Simulation summary

1. K + Tc system (two neutral atoms in free space), lowest-energy state found, ratio of the interatomic potential to the unscreened nuclear repulsion: scalar-relativistic r2SCAN (remark: not checked against measurements) screening function (0.25 Å apart) 0.185, screening function (0.3 Å apart) 0.147, screening function (0.35 Å apart) 0.119, screening function (0.4 Å apart) 0.0938, screening function (0.45 Å apart) 0.0756, screening function (0.5 Å apart) 0.0620